Relaxed structures from a DFT study of interstitial Cu at the perfect screw dislocation in InP (F-43m)

They can include metastable forms and reference structures, such as a clean host or a free molecule. Learned potentials proposed many of the starting structures, and made any amorphous part.

The host after the guest has left (288 In and 288 P atoms), relaxed in r2SCAN:
576
Lattice="22.1075 -20.4519 2.0873 21.4886 20.4519 -2.0897 0 0 16.707" pbc="T T T"
In 31.314 10.651 -1.007
P 14.381 9.759 -0.855
P 28.886 9.868 -0.763
In 14.385 7.196 -0.722
In 28.875 7.322 -0.748
In 16.792 10.614 -0.668
P 16.784 13.173 -0.675
P 21.65 9.801 -0.568
In 24.058 10.675 -0.595
In 26.462 14.106 -0.635
P 19.255 6.372 -0.532
P 26.482 6.433 -0.547
In 21.662 7.244 -0.493
P 24.052 13.233 -0.547
In 19.195 14.031 -0.549
In 26.502 3.878 -0.352
P 19.173 16.586 -0.416
In 21.575 17.462 -0.362
P 24.103 2.998 -0.282
In 19.29 3.821 -0.35
P 21.476 20.009 -0.082
In 17.115 0.404 -0.023
In 42.317 0.41 -0.026
In 24.146 0.452 0.024
P 14.781 -0.533 0.059
P 28.904 -0.396 0.099
In 6.025 0.497 0.1
P 26.738 -3.808 0.438
In 14.701 -3.074 0.42
In 31.25 0.578 0.374
P 5.918 3.036 0.413
In 37.391 3.752 0.435
In 29.143 -2.914 0.551
P 34.985 2.862 0.643
P 12.349 -4.046 0.742
In 8.326 3.849 0.679
In 12.284 -6.564 0.823
P 8.327 6.416 0.783
P 31.623 -7.203 0.852
In 32.542 7.239 0.944
P 10.745 9.782 1.007
P 32.546 9.8 1.044
In 34.003 -6.275 1.135
P 33.943 -3.666 1.146
In 10.744 7.216 1.128
P 9.835 -7.243 1.189
In 13.164 10.614 1.198
P 30.103 6.529 1.326
P 13.236 2.891 1.385
P 15.614 6.345 1.401
P 18.013 9.767 1.436
In 27.687 10.708 1.361
P 27.693 13.27 1.425
In 15.566 14.022 1.4
In 36.393 -2.983 1.532
P 11.161 -0.613 1.528
In 30.108 4.002 1.455
In 18.023 7.209 1.531
In 25.281 7.283 1.547
P 25.276 9.841 1.489
In 20.423 10.634 1.513
P 20.413 13.191 1.538
P 4.948 -3.786 1.632
In 7.346 -2.877 1.559
In 15.632 3.785 1.59
P 22.876 6.404 1.61
In 22.821 14.063 1.553
P 27.737 3.023 1.73
P 22.792 16.617 1.708
P 36.207 -0.436 1.839
P 20.505 2.965 1.777
In 22.905 3.849 1.795
In 13.47 0.384 2.015
In 38.66 0.393 2.014
P 18.211 -0.465 2.142
In 20.604 0.422 2.118
In 2.37 0.452 2.056
In 27.694 0.463 2.139
P 7.247 -0.356 2.163
P 25.327 -0.418 2.152
P 20.79 -17.495 2.389
In 23.193 -16.609 2.404
P 23.093 -3.841 2.412
In 18.283 -3.016 2.401
P 15.884 -3.894 2.535
In 25.494 -2.959 2.477
P 38.638 2.926 2.484
In 4.712 3.872 2.517
P 23.171 -14.053 2.562
In 18.321 -13.265 2.603
In 25.58 -13.182 2.643
In 20.728 -9.829 2.617
P 20.719 -7.271 2.566
In 23.125 -6.395 2.576
P 15.909 -14.135 2.71
P 18.32 -10.704 2.67
P 25.581 -10.62 2.674
P 27.996 -7.183 2.726
In 15.891 -6.45 2.671
P 30.445 -3.752 2.719
In 11.04 -3.02 2.702
In 27.99 -9.743 2.815
P 9.555 3.123 2.839
In 13.483 -9.858 2.89
P 13.487 -7.303 2.926
In 30.415 -6.328 2.902
In 33.778 3.795 2.86
P 33.778 6.358 2.974
In 9.491 0.588 3.089
P 35.268 -7.278 3.193
In 31.261 0.632 3.243
In 31.328 10.672 3.175
In 8.626 -6.329 3.324
P 11.982 6.345 3.267
P 14.38 9.757 3.329
In 32.845 -2.989 3.393
In 11.989 3.775 3.395
P 28.905 9.861 3.432
P 8.664 -3.755 3.515
P 31.356 3.162 3.512
In 14.392 7.196 3.457
In 28.903 7.304 3.467
In 16.792 10.609 3.507
P 16.788 13.167 3.498
In 26.454 14.097 3.542
P 37.672 -3.872 3.581
P 19.24 6.362 3.644
P 26.498 6.44 3.637
P 21.639 9.797 3.608
In 24.048 10.67 3.585
P 24.043 13.228 3.629
In 19.197 14.034 3.627
P 16.857 2.926 3.735
In 21.647 7.239 3.683
In 3.706 -2.953 3.762
In 40.076 -3.009 3.769
In 19.266 3.804 3.83
In 26.535 3.885 3.805
P 19.179 16.59 3.763
In 21.579 17.471 3.82
P 24.136 3.003 3.903
P 40.002 -0.459 4.024
P 3.538 -0.418 4.133
In 35.276 0.4 4.126
In 42.394 0.421 4.116
P 21.486 20.019 4.11
P 21.836 -0.437 4.22
P 29.049 -0.342 4.203
In 16.907 0.388 4.165
In 5.91 0.453 4.232
In 24.22 0.459 4.247
P 14.467 -0.485 4.265
P 24.418 -17.456 4.471
In 19.56 -16.653 4.502
P 19.498 -3.871 4.498
In 21.896 -2.988 4.484
P 26.743 -3.787 4.603
In 14.637 -3.031 4.598
P 5.94 3.014 4.589
In 37.435 3.779 4.637
P 19.545 -14.094 4.675
P 26.795 -14.025 4.737
In 21.953 -13.216 4.657
P 21.948 -10.656 4.707
In 24.358 -9.783 4.748
P 17.114 -7.302 4.744
P 24.353 -7.223 4.682
In 19.517 -6.426 4.652
In 29.146 -2.883 4.691
P 32.988 -0.615 4.674
In 14.71 -13.279 4.84
In 17.117 -9.858 4.774
In 26.763 -6.346 4.781
P 35.041 2.889 4.849
In 29.204 -13.175 4.925
P 14.712 -10.725 4.934
P 29.202 -10.619 4.918
P 12.196 -3.777 4.894
In 8.323 3.958 4.899
P 31.63 -7.253 5.023
In 12.23 -6.371 4.994
P 8.31 6.49 4.973
In 31.624 -9.812 5.144
In 32.547 7.214 5.119
P 10.745 9.78 5.187
P 32.545 9.779 5.217
In 34.087 -6.573 5.316
P 34.168 -4.054 5.32
In 10.748 7.22 5.303
P 9.831 -7.213 5.374
In 13.177 10.561 5.418
P 30.136 6.417 5.522
In 27.678 10.696 5.54
P 13.214 2.829 5.598
P 15.6 6.324 5.587
P 18.006 9.761 5.615
P 27.673 13.253 5.607
In 15.589 13.975 5.597
In 36.513 -3.073 5.711
In 7.363 -2.923 5.712
In 30.156 3.851 5.684
In 18.011 7.2 5.708
In 25.276 7.275 5.724
P 25.267 9.833 5.666
In 20.416 10.635 5.69
P 20.413 13.194 5.716
In 22.822 14.071 5.731
P 4.949 -3.8 5.806
In 15.613 3.758 5.781
P 22.87 6.405 5.784
P 20.507 2.967 5.947
P 27.749 3.033 5.92
P 22.801 16.628 5.887
In 9.462 0.549 6.042
In 22.908 3.851 5.963
P 36.611 -0.531 6.056
P 18.217 -0.472 6.238
In 38.937 0.404 6.197
P 7.119 -0.415 6.292
P 25.49 -0.392 6.349
In 20.606 0.421 6.258
In 2.386 0.456 6.268
In 27.903 0.501 6.304
In 13.358 0.347 6.447
P 20.8 -17.49 6.559
In 23.199 -16.608 6.574
P 23.119 -3.824 6.597
In 18.271 -3.019 6.56
P 23.176 -14.052 6.736
P 20.731 -7.258 6.75
P 15.875 -3.907 6.668
In 25.523 -2.943 6.656
P 38.693 2.921 6.664
In 4.712 3.873 6.668
In 18.335 -13.248 6.785
In 25.583 -13.18 6.821
P 25.575 -10.623 6.848
In 20.737 -9.816 6.798
In 15.889 -6.462 6.831
In 23.139 -6.382 6.756
P 15.927 -14.115 6.905
P 18.329 -10.689 6.856
P 27.982 -7.212 6.892
P 30.406 -3.807 6.856
P 33.083 -0.691 6.912
In 13.479 -9.866 7.029
In 27.988 -9.771 6.985
P 13.476 -7.308 7.024
P 9.541 2.985 6.97
In 30.399 -6.371 7.058
In 11.042 -3.129 7.134
In 33.802 3.777 7.069
P 33.773 6.342 7.159
In 32.875 -3.215 7.309
In 31.314 10.64 7.347
P 11.964 6.341 7.444
P 35.296 -7.347 7.452
In 8.601 -6.352 7.515
In 11.938 3.775 7.55
P 14.385 9.729 7.543
P 11.153 -0.613 7.617
In 14.386 7.173 7.65
In 28.905 7.266 7.623
P 28.897 9.825 7.599
P 8.611 -3.793 7.729
In 16.796 10.59 7.698
P 16.796 13.146 7.703
In 26.454 14.112 7.72
P 37.709 -3.927 7.802
P 31.414 2.981 7.769
P 19.245 6.38 7.82
P 26.493 6.425 7.811
P 21.639 9.808 7.785
In 24.049 10.68 7.759
P 24.043 13.238 7.808
In 19.201 14.021 7.816
In 3.716 -2.935 7.936
P 16.886 2.938 7.916
In 21.651 7.251 7.857
In 40.096 -3.031 7.966
In 19.282 3.828 7.999
In 26.525 3.871 7.999
P 19.185 16.574 7.963
In 21.582 17.463 8.006
In 35.27 0.326 8.077
P 24.126 2.994 8.074
P 40.062 -0.486 8.277
P 3.62 -0.396 8.325
In 17.105 0.41 8.331
In 42.426 0.421 8.33
P 21.497 20.008 8.31
P 14.774 -0.532 8.413
P 21.827 -0.428 8.384
In 24.239 0.449 8.397
P 29.084 -0.407 8.497
In 6.022 0.498 8.455
In 31.457 0.496 8.486
P 24.417 -17.449 8.649
In 19.597 -16.635 8.685
P 19.484 -3.86 8.669
In 21.888 -2.979 8.656
In 21.966 -13.209 8.833
In 19.507 -6.419 8.829
P 26.756 -3.799 8.776
In 14.699 -3.074 8.775
P 5.916 3.037 8.767
In 37.423 3.73 8.804
P 19.561 -14.082 8.853
P 26.798 -14.023 8.915
P 21.956 -10.653 8.884
In 24.364 -9.782 8.928
P 17.098 -7.29 8.924
P 24.358 -7.224 8.86
In 29.179 -2.962 8.9
In 14.702 -13.263 9.025
In 17.104 -9.851 8.954
In 26.767 -6.357 8.953
P 35.034 2.791 9.022
In 8.325 3.849 9.034
In 29.201 -13.156 9.135
P 14.687 -10.698 9.113
P 29.202 -10.603 9.106
P 12.347 -4.049 9.097
P 8.325 6.416 9.139
P 31.62 -7.241 9.197
In 12.281 -6.568 9.178
In 31.628 -9.804 9.323
In 32.54 7.215 9.296
P 10.74 9.781 9.367
P 32.541 9.779 9.397
P 9.833 -7.252 9.543
In 34.053 -6.481 9.49
P 34.084 -3.935 9.455
In 10.742 7.215 9.486
In 13.16 10.602 9.595
P 13.232 2.892 9.741
P 30.13 6.408 9.692
In 27.685 10.703 9.701
P 15.61 6.345 9.777
P 18.011 9.764 9.808
P 25.272 9.839 9.836
P 27.691 13.266 9.771
In 15.573 13.995 9.776
In 36.477 -3.076 9.868
In 7.34 -2.874 9.915
P 11.154 -0.613 9.88
In 30.149 3.851 9.874
In 18.021 7.207 9.892
In 25.273 7.281 9.893
In 20.42 10.633 9.874
P 20.411 13.189 9.907
In 22.817 14.064 9.914
P 4.94 -3.78 9.99
In 15.627 3.786 9.951
P 22.868 6.404 9.955
P 20.498 2.965 10.12
P 27.745 3.009 10.101
In 22.897 3.85 10.133
P 22.788 16.617 10.078
P 36.445 -0.535 10.176
In 13.462 0.384 10.369
In 38.817 0.371 10.363
In 2.385 0.456 10.427
P 18.211 -0.466 10.486
P 7.24 -0.353 10.521
P 25.469 -0.406 10.523
In 20.605 0.42 10.451
In 27.873 0.48 10.549
P 20.816 -17.488 10.746
In 23.212 -16.598 10.759
P 23.116 -3.831 10.764
In 18.283 -3.017 10.752
In 25.523 -2.956 10.829
P 38.67 2.901 10.846
P 23.179 -14.045 10.917
P 20.727 -7.266 10.919
In 23.135 -6.388 10.93
P 15.883 -3.897 10.888
P 32.856 -0.375 10.931
In 4.718 3.879 10.874
In 18.326 -13.266 10.961
In 25.585 -13.178 10.998
P 18.323 -10.704 11.025
P 25.58 -10.619 11.028
In 20.731 -9.825 10.971
In 15.889 -6.453 11.025
P 15.918 -14.152 11.07
P 27.987 -7.191 11.074
P 30.403 -3.788 11.061
In 11.037 -3.02 11.055
In 13.478 -9.868 11.246
In 27.987 -9.747 11.167
In 30.409 -6.352 11.244
P 9.554 3.127 11.195
In 33.751 3.774 11.249
P 13.484 -7.311 11.28
P 33.764 6.339 11.33
In 32.811 -2.914 11.387
In 9.487 0.591 11.444
In 31.321 10.669 11.519
P 35.267 -7.293 11.619
P 11.981 6.353 11.626
In 8.622 -6.331 11.674
P 14.374 9.776 11.723
In 11.989 3.78 11.753
In 14.388 7.211 11.832
In 28.896 7.29 11.782
P 28.9 9.849 11.765
P 8.662 -3.757 11.867
In 16.792 10.613 11.879
In 24.049 10.668 11.934
P 16.78 13.17 11.886
In 26.455 14.099 11.888
P 37.666 -3.906 11.979
P 31.37 3.002 11.984
P 19.241 6.357 11.999
P 26.489 6.434 11.977
In 21.647 7.236 12.034
P 21.642 9.793 11.962
P 24.047 13.225 11.981
In 19.191 14.03 11.997
In 40.065 -3.031 12.143
In 3.701 -2.948 12.123
P 16.856 2.921 12.088
P 19.159 16.585 12.145
In 35.084 0.382 12.189
P 24.112 2.996 12.239
In 19.264 3.801 12.178
In 26.506 3.881 12.163
In 21.56 17.466 12.188
P 39.999 -0.485 12.442
P 3.537 -0.414 12.507
P 21.827 -0.446 12.547
In 16.902 0.384 12.509
In 42.385 0.411 12.507
P 21.463 20.011 12.5
P 14.463 -0.487 12.614
In 5.909 0.458 12.597
In 24.208 0.451 12.553
P 29.072 -0.386 12.72
P 24.426 -17.45 12.83
P 19.498 -3.877 12.847
In 21.898 -2.995 12.832
In 31.462 0.52 12.833
In 19.577 -16.652 12.861
In 14.634 -3.033 12.949
P 5.945 3.021 12.947
P 19.549 -14.096 13.032
In 21.956 -13.215 13.013
P 24.351 -7.226 13.038
In 19.514 -6.433 13.005
P 26.741 -3.798 12.962
In 37.397 3.732 12.98
P 26.802 -14.017 13.093
P 21.948 -10.657 13.062
In 17.11 -9.867 13.128
In 24.358 -9.785 13.104
P 17.11 -7.31 13.097
In 26.762 -6.355 13.136
In 29.154 -2.938 13.094
In 14.703 -13.3 13.194
P 12.193 -3.779 13.245
P 34.998 2.824 13.206
In 29.21 -13.161 13.28
P 14.705 -10.743 13.288
P 29.209 -10.603 13.272
In 12.227 -6.373 13.345
In 8.327 3.97 13.255
P 8.316 6.505 13.328
P 31.619 -7.22 13.377
In 31.63 -9.782 13.498
In 32.526 7.226 13.466
P 10.744 9.813 13.542
In 34.025 -6.362 13.635
P 34.008 -3.797 13.565
P 32.538 9.789 13.565
P 9.828 -7.215 13.722
In 10.754 7.247 13.658
In 13.145 10.682 13.764
P 15.608 6.32 13.943
P 30.103 6.463 13.862
In 27.676 10.702 13.873
In 15.549 14.04 13.95
In 36.417 -3.021 14.033
P 13.218 2.83 13.952
In 30.086 3.918 14.037
P 18.015 9.758 13.975
P 25.269 9.831 14.013
In 20.425 10.63 14.047
P 27.675 13.257 13.951
In 7.366 -2.921 14.065
In 15.618 3.754 14.137
P 22.869 6.4 14.132
In 18.018 7.197 14.066
In 25.273 7.274 14.069
P 20.42 13.188 14.074
In 22.828 14.065 14.084
P 4.953 -3.799 14.157
P 22.806 16.621 14.239
P 36.331 -0.477 14.308
P 20.499 2.961 14.294
P 27.699 3.024 14.266
In 22.898 3.846 14.309
In 9.468 0.554 14.396
In 38.733 0.372 14.523
P 18.205 -0.481 14.58
P 7.127 -0.414 14.647
In 20.59 0.414 14.585
In 2.367 0.453 14.64
P 25.372 -0.413 14.687
In 27.75 0.486 14.689
In 13.364 0.347 14.801
P 20.801 -17.496 14.922
In 23.2 -16.61 14.932
In 18.268 -3.026 14.909
P 15.872 -3.911 15.019
P 23.106 -3.839 14.952
In 25.51 -2.956 15.015
P 38.653 2.903 15.016
In 4.711 3.876 15.024
P 23.178 -14.054 15.092
In 18.317 -13.268 15.138
P 20.722 -7.27 15.104
In 23.129 -6.395 15.112
In 25.585 -13.178 15.176
P 18.318 -10.706 15.209
P 25.579 -10.62 15.203
In 20.727 -9.829 15.152
In 15.886 -6.466 15.182
P 30.392 -3.785 15.242
P 32.733 -0.31 15.239
P 15.909 -14.151 15.256
In 27.992 -9.76 15.34
P 27.985 -7.201 15.252
P 9.546 2.991 15.322
In 13.474 -9.867 15.379
P 13.473 -7.309 15.374
In 30.401 -6.346 15.426
In 33.684 3.796 15.414
In 11.045 -3.126 15.487
P 33.751 6.36 15.503
In 32.776 -2.857 15.587
P 35.225 -7.192 15.789
P 11.968 6.35 15.792
In 8.603 -6.351 15.865
In 11.944 3.782 15.901
P 11.158 -0.61 15.972
P 8.615 -3.793 16.08
P 31.299 3.03 16.094
P 37.613 -3.855 16.153
In 40.028 -3.016 16.321
In 3.72 -2.939 16.288
P 16.894 2.932 16.269
In 35.007 0.42 16.369
P 39.913 -0.471 16.622
P 3.626 -0.401 16.678
P 21.759 -0.441 16.73
P 24.415 -17.451 17.008
In 19.563 -16.656 17.034
P 19.471 -3.87 17.022
In 21.873 -2.989 17.007
P 19.547 -14.1 17.205
In 21.954 -13.221 17.185
P 21.949 -10.664 17.237
P 24.351 -7.233 17.216
In 19.5 -6.426 17.182
P 26.803 -14.018 17.27
In 17.097 -9.857 17.305
In 24.358 -9.79 17.281
P 17.092 -7.296 17.276
In 26.76 -6.362 17.313
In 14.687 -13.268 17.368
In 29.205 -13.143 17.49
P 14.681 -10.702 17.462
P 29.211 -10.588 17.462
In 31.636 -9.772 17.683
